Calculated properties

[r2SCAN+rVV10] Mn in place of Ti paired with a vacancy of O at the head-to-tail 90° domain wall on (101) in tetragonal PbTiO3, net charge 0, defect placed at (0.5, 0.5, 0.5) and (0.5, 0.5, 0) in non-polar parent-cell coordinates, 89 Å² wall area per defect (remark: not checked against measurements; a lower bound): highest overall climb for the wall to pass the defect (easier direction) = 0.359 eV, highest overall climb for the wall to pass the defect (harder direction) = 0.389 eV, barrier for the same area of wall without the defect = 0.043 eV
[r2SCAN + T-matrix and Boltzmann transport] rocksalt magnesium oxide, interstitial Cu (Cuᵢ), q = +2, 1 unpaired spin, defect density 1e20 cm⁻³, without phonon-carrier scattering (remark: this method missed its lab check on dopants that give free carriers; the defect's scattering is probably a little low; leaves out scattering by the defect's spin or reorientation; may not be converged in the phonon mesh): reduction of the lattice thermal conductivity at 300 K = 44 %, added thermal resistivity at 300 K = 15 m K/kW
[r²SCAN] amorphous In-Ga-Zn oxide (In:Ga:Zn = 5:1:6), Zn atom (neighbours O at 1.97, 1.99 and 2.03 Å; H at 1.54 Å; nearest metal Zn at 2.97 Å; 1.54 Å from the defect) at an O vacancy with one H 2.6 Å away (charge -1; as H on metal; the missing O was bonded to 2 In and 2 Zn; the metals nearest to the vacant site are In at 1.6 Å, In at 1.9 Å, Zn at 2.6 Å, Zn at 2.7 Å and Zn at 2.9 Å) (remark: not checked against measurements; a learned potential made the glass; it may ionize in a larger cell; metals trap two of the electrons, and in HSE06 such forms are almost never as stable as charge +1; without the cell's charged background, about 0.2 eV higher per unit of positive charge; with the core hole its sign may differ): initial-state Zn 1s binding-energy shift (relative to its element's mean in the defect-free film) = 0.47 eV, initial-state Zn 1s binding-energy shift (relative to the same atom without the defect) = 0.25 eV
[r²SCAN] non-crystalline In–Ga–Zn oxide with [In]:[Ga]:[Zn] = 2:3:1, O atom (bonded to 3 In; 2.80 Å from the defect) at interstitial H (charge -1; as H on metal; nearest metals Ga at 1.6 Å, In at 2.0 Å, Zn at 3.0 Å, Ga at 3.1 Å and In at 3.5 Å) (remark: not checked against measurements; a learned potential made the glass; usually not the lowest form at this charge; includes a lasting rearrangement of the glass; without the cell's charged background, about 0.2 eV higher per unit of positive charge; with the core hole its sign may differ): initial-state O 1s binding-energy shift (relative to its element's mean in the defect-free film) = -0.32 eV, initial-state O 1s binding-energy shift (relative to the same atom without the defect) = 0.12 eV
[r²SCAN] amorphous In-Ga-Zn oxide (In:Ga:Zn = 3:2:1), O atom (bonded to 1 In, 1 Ga and 1 Zn; 2.57 Å from the defect) at an O vacancy holding two H (charge +2; as one H on metal and a hydroxyl; the missing O was bonded to 2 In, 1 Ga and 1 Zn; nearest metals Zn at 1.8 Å, Ga at 1.9 Å, In at 2.8 Å, In at 2.8 Å and In at 3.2 Å) (remark: not checked against measurements; a learned potential made the glass; without the cell's charged background, about 0.2 eV higher per unit of positive charge; with the core hole its sign may differ): initial-state O 1s binding-energy shift (relative to its element's mean in the defect-free film) = 0.40 eV, initial-state O 1s binding-energy shift (relative to the same atom without the defect) = 0.10 eV
[r²SCAN] C diffusion along the coincidence interface of Ru(0001) with N-terminated WC-type TaN(0001), periodic interface cell with 16:13 surface cells, 13.9° between the lattices, TaN strain 2.2% × 2.2% (remark: this method missed its lab check; an idealized interface): activation energy including any defect formation (along [2-1-10]) = 1.59 eV, activation energy including any defect formation (along [01-10]) = 1.59 eV, activation energy in the easiest direction minus the bulk's = 0.14 eV, activation energy in the easiest direction minus the bulk's, plus the segregation energy = -0.49 eV
[HSE06 (partly with r2SCAN force constants) + T-matrix and Boltzmann transport] 4H-silicon carbide [P6₃mc], Ir substitutional on C (Ir_C), 4H polytype, C k site, charge state -1, Ir relaxed off-site, free-carrier scattering neglected, defect concentration 1×10²⁰ cm⁻³, directionally averaged (remark: the same calculation in r2SCAN missed its lab check on dopants that give free carriers; from a small supercell, whose images affect the defect strongly): lattice thermal conductivity at 300 K (with only the defect's mass change) = 136 W/(m K)
[HSE06 ΔSCF on r2SCAN+rVV10 geometries] bare GaAs(110), C atom (bonded to O and 2 C, and to As of the surface) of intact adsorbed hexafluoroacetylacetone (enol), coverage 0.74 per nm² (remark: not checked against measurements): core-level C 1s binding-energy shift (relative to C bonded to O and 2 C in gaseous Hhfac, 1.31, 1.36 and 1.52 Å from its heavy neighbours) = -2.81 eV
[ωB97M-V/C-PCM//B3LYP-D4] Si-H bond oxidation by H₂O₂ together with HCl in water, with the Si(SiH₃)₂F-H cluster representing silicon, nonconcerted oxidation, 3 additional explicit H₂O, 1 M preformed etchant complex (remark: this method missed its lab check): Gibbs energy barrier at 25 °C (largest rise from the reactants or any minimum reached first) = 122.9 kJ/mol, log10 of the Eyring rate per bond in s⁻¹ (25 °C, 1 mol/L of preassociated etchant) = -8.7
[CCSD(T)//ωB97X-D3(BJ)] reaction ZrCl₄(OH₂)(g) + e⁻ → ZrCl₃(OH₂)⁻(g) + Cl(g) (remark: not checked against measurements; a ground state's spin is unsure): thermochemical threshold energy at 0 K = 3.58 eV
[HSE06 (relaxed in HSE06)] V_O in low-density a-InGaZnO₄ (5.24 g/cm³), EF at the CBM, referenced to ½O₂ (remark: a learned potential made the glass; not checked against measurements): standard deviation over samples of the formation energy at the most stable site (charge +2) = 0.27 eV
[r2SCAN+rVV10] a shorted capacitor of polar (Pca21) Hf0.5Zr0.5O2 (001) between O-ended IrO2(100) electrodes, 10 cation planes thick, ordered alloy, rutile IrO2 strained to fit the film, abrupt single-domain model, polarization counted from cubic fluorite, at the interface that the polarization points away from (remark: not checked against measurements; the film became distorted at an interface; the film reconstructed here): areal density of contacts from the film's Hf to the electrode's O = 6.3 per nm², shortest length of contacts from the film's Hf to the electrode's O = 2.15 Å, mean length of contacts from the film's Hf to the electrode's O = 2.40 Å, areal density of contacts from the film's Zr to the electrode's Ir = 7.6 per nm², shortest length of contacts from the film's Zr to the electrode's Ir = 2.89 Å, mean length of contacts from the film's Zr to the electrode's Ir = 3.38 Å